When SrPdF$_{6}$ in Fm$\bar{3}$m (+3% biaxial strain in the (001) plane, other dimensions held) is calculated with DFT-LDA, the energy relative to the unstrained cell is 14.00 meV/atom and the mean in-plane stress, positive in tension is 3.950 GPa. When ordered Hg$_{0.25}$Cd$_{0.75}$O in Pmmm (+3% uniaxial strain along [010], other dimensions held) is calculated with HSE06 hybrid DFT, the calculated band gap is 0.00 eV.